{"formula": "alpha-aluminum oxide", "case": "copper interstitial (Cuᵢ), net magnetization 2 μB (q = +3), 1 μB (q = +2)", "xc": "HSE06", "mass-weighted displacement ΔQ between charge states +3 and +2 [amu^½ Å]": 1.31, "maximum ionic displacement between the +3 and +2 charge states [Å]": 0.15}
{"formula": "4H-silicon carbide", "case": "carbon-carbon pair (Cᵢ–Cᵢ), net magnetization 1 μB (q = +1), 0 μB (q = 0)", "xc": "r²SCAN", "mass-weighted displacement ΔQ between charge states +1 and 0 [amu^½ Å]": 0.71, "maximum ionic displacement between the +1 and 0 charge states [Å]": 0.08}
{"formula": "ferroelectric orthorhombic hafnia", "case": "lanthanum on the hafnium site (LaHf), net magnetization 3 μB (q = +2), 2 μB (q = +1)", "xc": "DD-r²SCAN", "remark": "the same atoms are lower as another defect; the spin is unsure", "mass-weighted displacement ΔQ between charge states +2 and +1 [amu^½ Å]": 3.23, "maximum ionic displacement between the +2 and +1 charge states [Å]": 0.28}
{"formula": "wurtzite GaN", "sg": "P63mc", "case": "Li on Ga's site next to S on N's site, net spin 2 μB at charge +1 and 1 μB at charge 0", "xc": "r²SCAN", "remark": "one charge would lose its carrier to a band", "mass-weighted displacement ΔQ between charge states +1 and 0 [amu^½ Å]": 1.44, "maximum ionic displacement between the +1 and 0 charge states [Å]": 0.15}
{"formula": "monoclinic ZrO2", "sg": "P21/c", "case": "vanadium (V, which isn't a vacancy) on Zr's site, net spin 1 μB at charge +2 and 0 μB at charge +1", "xc": "DD-r²SCAN", "remark": "the same atoms are lower as another defect", "mass-weighted displacement ΔQ between charge states +2 and +1 [amu^½ Å]": 2.55, "maximum ionic displacement between the +2 and +1 charge states [Å]": 0.16}
{"formula": "beta-Ga2O3", "sg": "C2/m", "case": "S on O's site next to a vacancy of O, on the O site with 3 Ga neighbours at a mean 1.91 Å and the O site with 4 Ga neighbours at a mean 2.01 Å, net spin 0 μB at charge +2 and 1 μB at charge +1, in a metastable form at charge +1", "xc": "r²SCAN", "remark": "one charge is never the lowest (negative U); one charge would lose its carrier to a band", "mass-weighted displacement ΔQ between charge states +2 and +1 [amu^½ Å]": 2.20, "maximum ionic displacement between the +2 and +1 charge states [Å]": 0.12}
{"formula": "β-Si3N4", "sg": "P63/m", "case": "O on N's site next to interstitial O, on the N site with 3 Si neighbours at a mean 1.74 Å, net spin 1 μB at charge -2 and 0 μB at charge -3", "xc": "DD-r²SCAN", "remark": "one charge is never the lowest (negative U)", "mass-weighted displacement ΔQ between charge states -2 and -3 [amu^½ Å]": 5.74, "maximum ionic displacement between the -2 and -3 charge states [Å]": 1.07}
{"formula": "α-quartz SiO2", "sg": "P3221", "case": "Al on Si's site next to Zr on Si's site, net spin 2 μB at charge +1 and 1 μB at charge 0, in a metastable form at charge 0", "xc": "HISS", "remark": "it has rearranged away from the named sites; the same atoms are lower as another defect", "mass-weighted displacement ΔQ between charge states +1 and 0 [amu^½ Å]": 14.32, "maximum ionic displacement between the +1 and 0 charge states [Å]": 1.28}
{"formula": "diamond cubic silicon", "case": "platinum-fluorine pair (Pt_Si–Fᵢ), M_tot = 1 μ_B at q = 0, M_tot = 0 μ_B at q = -1, metastable state at q = 0", "xc": "r²SCAN", "mass-weighted displacement ΔQ between charge states 0 and -1 [amu^½ Å]": 1.69, "maximum ionic displacement between the 0 and -1 charge states [Å]": 0.10}
{"formula": "wurtzite aluminum nitride", "sg": "P6₃mc, No. 186", "case": "cobalt on the aluminum site (CoAl), net magnetization 5 μB (q = +1), 4 μB (q = 0)", "xc": "r²SCAN", "mass-weighted displacement ΔQ between charge states +1 and 0 [amu^½ Å]": 0.64, "maximum ionic displacement between the +1 and 0 charge states [Å]": 0.06}
{"formula": "wurtzite ZnO", "sg": "P63mc", "case": "Cu on Zn's site next to a vacancy of O, net spin 1 μB at charge 0 and 0 μB at charge -1", "xc": "HISS", "remark": "one charge is never the lowest (negative U)", "mass-weighted displacement ΔQ between charge states 0 and -1 [amu^½ Å]": 5.02, "maximum ionic displacement between the 0 and -1 charge states [Å]": 0.56}